Calculated properties

ωB97M-V//PBE0-D3(BJ) run on the gas-phase reaction TeH(iBu) → TeH2 + Me2C=CH2 (remark: not checked against measurements; spin-contaminated) finished: HTS − H_reactants at 298 K, single step = 209.2 kJ mol⁻¹, ΔG‡ (298 K, 1 bar), one step = 198 kJ mol⁻¹, ΔG‡ (500 K, 1 bar), one step = 191 kJ mol⁻¹, ΔG‡ (700 K, 1 bar), one step = 185 kJ mol⁻¹
r2SCAN-D4//ωB97X-D3(BJ) run on protonolysis reaction Ga(CH3)3(g) + H2O2(g) → Ga(CH3)2(OOH)(g) + CH4(g) (remark: the same calculation in ωB97M-V missed its lab check on activation energies) finished: activation enthalpy at 298 K relative to the separated reactants on the singlet surface = 10.2 kJ mol⁻¹
PBE0-D3(BJ)//ωB97X-D3(BJ) run on gas-phase oxidative addition Rh(C2H4)Cp + CH4 → RhH(C2H4)(CH3)Cp (remark: the same calculation in ωB97M-V missed its lab check on activation energies) finished: activation enthalpy at 298 K relative to the separated reactants on the singlet surface = -7.0 kJ mol⁻¹
PBE0-D3(BJ) run on gas-phase reaction Hf(MeCp)2Me(OMe) + H2O → Hf(MeCp)2Me(OH) + MeOH (remark: not checked against measurements; the barrier from the reactants' complex may be much higher) finished: single-step enthalpy of the transition state relative to separated reactants at 298 K = 20.0 kJ mol⁻¹, entropy of the transition state relative to the separated reactants at 298 K and 1 bar, single step = -173 J/(mol K)
ωB97M(2)//PBE0-D3(BJ) run on gas-phase reaction Ge(vinyl)Cl3 → GeHCl3 + C2H2 (remark: not checked against measurements) finished: HTS − H_reactants at 298 K, single step = 408.7 kJ mol⁻¹
ωB97M(2)//PBE0-D3(BJ) run on gas-phase reaction SnMe3(OtBu) → SnMe3(OH) + Me2C=CH2 (remark: not checked against measurements) finished: HTS − H_reactants at 298 K, single step = 249.4 kJ mol⁻¹
PBE0-D3(BJ)//ωB97X-D3(BJ) run on gas-phase oxidative addition IrCp(CO) + H2O → IrHCp(OH)(CO) (remark: the same calculation in ωB97M-V missed its lab check on activation energies; strong spin-orbit coupling is left out) finished: enthalpy barrier at 298 K with respect to the free reactants on the triplet potential energy surface = 119.4 kJ mol⁻¹
ωB97M(2)//PBE0-D3(BJ) run on the gas-phase reaction RhCp(chd) + H2 → RhH(chd) + CpH, chd: 1,3-cyclohexadiene (remark: not checked against measurements; the saddle lies below the separated products; oxidative addition wasn't searched) finished: single-step enthalpy of the transition state relative to separated reactants at 298 K = 187.3 kJ mol⁻¹
r2SCAN-D4//PBE0-D3(BJ) run on gas-phase reaction GaMe2(NiPr2) → GaHMe2 + iPrN=CMe2 (remark: not checked against measurements) finished: HTS − H_reactants at 298 K, single step = 118.1 kJ mol⁻¹
PW6B95-D3(BJ)//ωB97X-D3(BJ) run on formation of NbF4 and SiH3F from NbF5 and SiH3 via gas-phase abstraction (remark: the same calculation in ωB97M-V missed its lab check on activation energies) finished: enthalpy barrier at 298 K with respect to the free reactants on the doublet potential energy surface = -9.1 kJ mol⁻¹
r2SCAN-D4//ωB97X-D3(BJ) run on the gas-phase reaction CoCp(CO)2 + SiH(NH2)3 → CoH(CO)2 + Si(NH2)3(cyclo[CHCHCHCHCH]), second reactant: a molecular model of a hydride on nitride; surface modeled: silicon nitride (remark: not checked against measurements; the saddle lies below the separated products; another of the model's groups binds in the highest saddle, which may lie too low; part of the path wasn't followed, so the barrier may be higher) finished: activation enthalpy at 298 K relative to the separated reactants on the singlet surface = 152.1 kJ mol⁻¹
ωB97M-V//PBE0-D3(BJ) run on gas-phase reaction ZnBr2 + H2S → ZnBr(SH) + HBr (remark: not checked against measurements; the saddle lies below the separated products; the barrier from the reactants' complex may be much higher) finished: single-step enthalpy of the transition state relative to separated reactants at 298 K = 45.1 kJ mol⁻¹, activation Gibbs energy ΔG‡ at 298 K and 1 bar for a single step, with separated reactants as the zero of energy = 82 kJ mol⁻¹, activation Gibbs energy ΔG‡ at 500 K and 1 bar for a single step, with separated reactants as the zero of energy = 108 kJ mol⁻¹, activation Gibbs energy ΔG‡ at 700 K and 1 bar for a single step, with separated reactants as the zero of energy = 133 kJ mol⁻¹
r2SCAN-D4//ωB97X-D3(BJ) run on gas-phase reaction MoO2Br2 + SiH3NHSiH3 → MoO2(N(SiH3)2)Br + HBr, second reactant: a molecular model of an imide bridge; surface modeled: silicon nitride (remark: not checked against measurements) finished: activation enthalpy at 298 K relative to the separated reactants on the singlet surface = 56.5 kJ mol⁻¹
PBE0-D3(BJ)//ωB97X-D3(BJ) run on gas-phase reaction RuCp2 + Si(OH)(NH2)3 → Ru(OSi(NH2)3)Cp + CpH, second reactant: a molecular model of a silanol on nitride; surface modeled: silicon nitride (remark: not checked against measurements; the saddle lies below the separated products; another of the model's groups binds in the highest saddle, which may lie too low; part of the path wasn't followed, so the barrier may be higher) finished: activation enthalpy at 298 K relative to the separated reactants on the singlet surface = 159.6 kJ mol⁻¹
ωB97M-V//PBE0-D3(BJ) run on gas-phase reaction P(OEt)3 → PH(OEt)2 + MeCHO (remark: not checked against measurements) finished: HTS − H_reactants at 298 K, single step = 259.9 kJ mol⁻¹, ΔG‡ (298 K, 1 bar), one step = 265 kJ mol⁻¹, ΔG‡ (500 K, 1 bar), one step = 266 kJ mol⁻¹, ΔG‡ (700 K, 1 bar), one step = 268 kJ mol⁻¹
ωB97M(2)//PBE0-D3(BJ) run on gas-phase reaction ZnCl(OtBu) → ZnCl(OH) + Me2C=CH2 (remark: not checked against measurements) finished: HTS − H_reactants at 298 K, single step = 242.6 kJ mol⁻¹
r2SCAN-D4//PBE0-D3(BJ) run on gas-phase reaction Si2H6 + NH3 → SiH3(NH2) + SiH4 (remark: not checked against measurements; the barrier from the reactants' complex may be much higher) finished: single-step enthalpy of the transition state relative to separated reactants at 298 K = 150.4 kJ mol⁻¹
r2SCAN-D4//PBE0-D3(BJ) run on gas-phase reaction Sb(OMe)3 + H2O → Sb(OH)(OMe)2 + MeOH (remark: not checked against measurements; the barrier from the reactants' complex may be much higher) finished: single-step enthalpy of the transition state relative to separated reactants at 298 K = 20.8 kJ mol⁻¹
r2SCAN-D4//ωB97X-D3(BJ) run on formation of TiI3 and CH3I from TiI4 and CH3 via gas-phase abstraction (remark: the same calculation in ωB97M-V missed its lab check on activation energies) finished: enthalpy barrier at 298 K with respect to the free reactants on the doublet potential energy surface = 37.7 kJ mol⁻¹
ωB97M-V//PBE0-D3(BJ) run on gas-phase reaction As(NEt2)3 + H2O → As(NEt2)2(OH) + HNEt2 (remark: not checked against measurements; the barrier from the reactants' complex may be much higher) finished: single-step enthalpy of the transition state relative to separated reactants at 298 K = 68.0 kJ mol⁻¹, activation Gibbs energy ΔG‡ at 298 K and 1 bar for a single step, with separated reactants as the zero of energy = 119 kJ mol⁻¹, activation Gibbs energy ΔG‡ at 500 K and 1 bar for a single step, with separated reactants as the zero of energy = 152 kJ mol⁻¹, activation Gibbs energy ΔG‡ at 700 K and 1 bar for a single step, with separated reactants as the zero of energy = 185 kJ mol⁻¹
ωB97M-V//PBE0-D3(BJ) run on gas-phase reaction TiCpH(NMe2)2 → TiCp(NMe2) + HNMe2 (remark: not checked against measurements; the saddle lies below the separated products; the program warned about an electronic state; the products need a change of spin) finished: HTS − H_reactants at 298 K, single step = 162.2 kJ mol⁻¹, ΔG‡ (298 K, 1 bar), one step = 158 kJ mol⁻¹, ΔG‡ (500 K, 1 bar), one step = 158 kJ mol⁻¹, ΔG‡ (700 K, 1 bar), one step = 159 kJ mol⁻¹
ωB97M(2)//PBE0-D3(BJ) run on the gas-phase reaction Zn(NEtMe)2 → ZnH(NEtMe) + MeN=CHMe (remark: not checked against measurements) finished: HTS − H_reactants at 298 K, single step = 171.6 kJ mol⁻¹
ωB97M-V//ωB97X-D3(BJ) run on gas-phase protolysis SiH3N(CH3)2 + CH3OH → SiH2(N(CH3)2)(OCH3) + H2 (remark: this method missed its lab check on activation energies) finished: activation enthalpy at 298 K relative to the separated reactants on the singlet surface = 108.4 kJ mol⁻¹
ωB97M(2)//PBE0-D3(BJ) run on the gas-phase reaction Nb(NEtMe)5 + H2O → Nb(NEtMe)4(OH) + HNEtMe (remark: not checked against measurements; the reactants first form a complex; the barrier from the reactants' complex may be much higher) finished: single-step enthalpy of the transition state relative to separated reactants at 298 K = -4.2 kJ mol⁻¹